First-principles data

| Crystal | Symmetry | Case | Functional | Remark | Result |
|---|---|---|---|---|---|
| wurtzite MgSe | P63mc | Na substituting for Mg, 1 in 18 | r²SCAN | - | cell parameter a 4.234 Å; lattice parameter c 6.871 Å; ⟨dNN⟩ (dopant site, 4-fold coordination) 2.799 Å; relative change in volume per atom 1.390 % |
| CaMgAl4 | No. 216 | Al_Mg^0, 48-atom host supercell | LDA | doubtful | DOS within ~0.4 eV of EF 0.560 states/eV per atom |
| LaTaN2O | No. 57 | V_La^0, 40-atom supercell, referenced to the pure elements | PBEsol | - | defect formation energy 9.44 eV |
| CaMg8Rh4 | No. 139 | - | PET-MAD-S 1.6 (machine-learned potential) | - | incompressibility 73 GPa |